DFT results

Calculations on a sheet of Mo3ReS8 in Cm (2 layers) with DFT (LDA) (remark: doubtful) yield an electron work function of 4.39 eV.

Calculations on a (001) film of TiSi (about 10 Å thick) with DFT (LDA) yield an electron work function of 4.29 eV.

With DFT-PBEsol, we obtain for a (001) film of TaB (about 8 Å thick) an electron work function of 3.74 eV.

Calculations on the (11-20) surface of FePdSi4 in R-3m (3.8 Å film) with r2SCAN+rVV10 (remark: doubtful) yield an electron work function of 4.74 eV.

Calculations on the (11-20) surface of HfMoN2 in P-6m2 (3.6 Å film) with PW91 yield an electron work function of 2.89 eV.

Calculations on a (0 1 0)-oriented surface of TiTaAl4 in Amm2 (film 3.9 angstroms in thickness) with DFT-PBE yield an electron work function of 4.16 eV.

Calculations on a (0 1 0)-oriented surface of Ni2GeSi in Pmc21 (film 5.7 angstroms in thickness) with DFT-PBE yield an electron work function of 4.34 eV.

Calculations on a (0 1 0)-oriented surface of FeB-type lanthanum monosilicide in Pnma (film 10.0 angstroms in thickness) with DFT-PBE yield an electron work function of 2.95 eV.

Calculations on a (1 1 0)-oriented surface of half-Heusler TiNiSi (film 5.9 angstroms in thickness) with DFT-PBEsol yield an electron work function of 4.24 eV.

With DFT-PBE, we obtain for a (10-10) slab of Nb2C (diniobium carbide) (t ≈ 11 Å, outermost Nb atoms replaced with W) an electron work function of 4.06 eV.

Calculations on a (11-20)-oriented surface of CoAg in P-6m2 (film 4.0 angstroms in thickness) with DFT-PBE yield an electron work function of 4.15 eV.

Calculations on a two-dimensional crystal of TaTe2 (tantalum ditelluride) in P63mc (2 layers thick) with PBE+D3(BJ) yield an electron work function of 4.96 eV.

Calculations on a (0 0 1)-oriented surface of rock-salt zirconium nitride (film 11.4 angstroms in thickness) with DFT-PBEsol (remark: doubtful) yield an electron work function of 2.36 eV. When ZrN (Fm-3m) is measured, the work function is 3.9 eV.

With DFT-PBEsol, we obtain for the (001) surface of WMo2Si6 in C222 (13.2 Å film) an electron work function of 4.28 eV.

Calculations on a two-dimensional crystal of C (carbon) with DFT-r2SCAN (remark: doubtful) yield an electron work function of 4.30 eV.

Calculations on a (0 1 0)-oriented surface of NbSn2 in Fddd (film 9.8 angstroms in thickness) with DFT-PBEsol yield an electron work function of 3.99 eV.

Calculations on a (1 0 0)-oriented surface of anti-K2NiF4-type Ca4P2O (film 6.7 angstroms in thickness) with DFT-PBEsol yield an electron work function of 3.17 eV.

Calculations on a (1 1 0)-oriented surface of PtNiGeSi in Pmm2 (film 4.7 angstroms in thickness) with DFT-PBE yield an electron work function of 4.81 eV.

With DFT (LDA), we obtain for the (110) surface of AlBAs2 in C2/m (10.5 Å film) an electron work function of 4.97 eV.

Calculations on a (11-20)-oriented surface of Pt2NiCuAl5 in P3m1 (film 4.0 angstroms in thickness) with DFT-PBEsol yield an electron work function of 4.53 eV.

With DFT-PBEsol, we obtain for the (11-20) surface of Ta2C in R-3m (6.2 Å film) an electron work function of 3.95 eV.

With DFT-PBE, we obtain for a (11-20)-oriented surface of hcp hafnium in P63/mmc (film 6.4 angstroms in thickness) an electron work function of 3.16 eV. As measured, Hf (P63/mmc) has a work function of 3.53 eV (Richardson plot, bulk metal, thermionic emission).

Calculations on a (1 0 0)-oriented surface of GaAl4Sb5 in Imm2 (film 6.5 angstroms in thickness) with DFT-PBEsol (remark: doubtful) yield an electron work function of 4.85 eV.

With HSE03, we obtain for a (10-10)-oriented surface of Zr3Te2S in R32 (film 5.5 angstroms in thickness) an electron work function of 3.75 eV.